{"formula": "barium diselenite (BaSe2O5)", "sg": "No. 15", "case": "two-dimensional crystal, 1L", "xc": "LDA", "remark": "doubtful: it includes the strain energy of another functional's geometry", "E_f [eV atom⁻¹]": -1.69}
{"formula": "Ta3TiC4", "case": "film, in (11-20) orientation,, parent-cubic {110} orientation, thickness of about 8 Å, with replacement of the outermost tantalum by tungsten", "xc": "r²SCAN", "workfunction [eV]": 4.43}
{"formula": "(110) Ti4Co5Ag surface", "sg": "No. 123", "case": "8.4 Å thick", "xc": "r²SCAN+rVV10", "workfunction [eV]": 4.44}
{"formula": "SrMg2Au4Al", "sg": "No. 166", "xc": "GGA-PBEsol", "density of states within about 0.4 eV of the Fermi energy [states/eV per atom]": 0.350}
{"formula": "Zr2Ge", "case": "(101) film, about 10 Å thick, with Al for the outermost Ge", "xc": "HSE", "workfunction [eV]": 3.53}
{"formula": "TiNb5Ge2", "sg": "Amm2", "xc": "GGA-PBEsol", "E_f [eV atom⁻¹]": -0.30}
{"formula": "zircon-type BVO", "case": "Re incorporated on the vanadium sublattice, 1-in-6 replacement", "xc": "r²SCAN", "lattice parameter a [Å]": 7.310, "c-axis lattice parameter [Å]": 6.514, "avg. dopant–NN distance (4 neighbors) [Å]": 1.823, "change in average atomic volume [%]": 1.298}
{"formula": "(100) KGdPdO3 surface", "sg": "No. 12", "case": "6.3 Å thick", "xc": "HSE", "ionization potential (IP) [eV]": 4.16}
{"formula": "Y3Al2S6", "sg": "No. 12", "xc": "PET-MAD-S 1.6 (machine-learned potential)", "S-wave velocity of the polycrystalline material [km s⁻¹]": 3.431, "Debye temperature from elastic constants [K]": 411.9}
{"formula": "AgInSTe", "sg": "No. 9", "xc": "GGA-PBEsol", "remark": "without LO-TO splitting", "ω_max(Γ) [cm⁻¹]": 288}
{"formula": "TaNb2WC3", "sg": "No. 160", "case": "neutral Ta vacancy, periodic cell with 28 atoms", "xc": "r²SCAN", "mean outward displacement of first-shell atoms from the defect site [Å]": 0.021, "maximum change in position of a host atom [Å]": 0.183}
{"formula": "Sn3Ge2Si2", "sg": "P1", "case": "neutral Ge vacancy (site 2 of 4), 28-atom cell", "xc": "GGA-PBEsol", "maximum change in position of a host atom [Å]": 2.621}
{"formula": "Sc5Si2Sb", "sg": "Fmmm", "case": "neutral Sc vacancy (4-fold site), 32-atom cell", "xc": "MS-B86bl", "density of states within about 0.4 eV of the Fermi energy [states/eV per atom]": 1.028}
{"formula": "ordered Mg0.5Hg0.5Se", "sg": "No. 11", "case": "Cd incorporated on the Hg sublattice, 1-in-8 replacement", "xc": "r²SCAN", "lattice parameter a [Å]": 4.043, "unit-cell edge length b [Å]": 6.857, "c-axis lattice parameter [Å]": 7.136, "avg. dopant–NN distance (3 neighbors) [Å]": 2.565, "change in average atomic volume [%]": -0.076}
{"formula": "ordered Al0.8In0.2P0.6Sb0.4", "sg": "No. 44", "xc": "GGA-PBEsol", "remark": "doubtful", "electron effective mass m* [m₀]": 0.36}
{"formula": "ZrVSe4", "sg": "P21", "case": "(100) surface, 11.1 Å film", "xc": "HSE", "calculated electronic band gap [eV]": 0.00}
{"formula": "Ag3Au5Al6", "sg": "Amm2", "xc": "r²SCAN", "cell volume per atom [Å³ per atom]": 16.4}
{"formula": "Ta5Nb2", "sg": "No. 139", "xc": "SevenNet-l3i5 (machine-learned potential)", "remark": "without LO-TO splitting", "ω_max(Γ) [cm⁻¹]": 180}
{"formula": "SrAu2Sn2", "sg": "P21/m", "case": "(010) surface, 4.6 Å film", "xc": "HSEsol", "remark": "doubtful", "workfunction [eV]": 3.55}
{"formula": "κ-Co3AlC", "sg": "No. 221", "xc": "GGA-PBEsol", "density of states within about 0.4 eV of the Fermi energy [states/eV per atom]": 0.710}
{"formula": "WCr2BiO8", "sg": "No. 65", "case": "neutral Cr vacancy, 24-atom host supercell, chemical potentials taken from the elemental phases", "xc": "HSE", "remark": "doubtful: it includes the strain energy of another functional's geometry", "formation energy [eV]": 8.67}
{"formula": "tin sesquiselenide (Sn2Se3)", "sg": "No. 166", "xc": "PBEsol+D3(BJ)", "density of states within about 0.2 eV of the Fermi energy [states/eV per atom]": 0.355}
{"formula": "TiIrAl5", "sg": "No. 123", "case": "neutral Al vacancy (12-fold site), periodic cell with 28 atoms", "xc": "HSE", "density of states within about 0.4 eV of the Fermi energy [states/eV per atom]": 0.302}
{"formula": "(100) BeHg3Te4 surface", "sg": "No. 121", "case": "9.4 Å thick", "xc": "TASK", "CBM depth below vacuum [eV]": 4.60}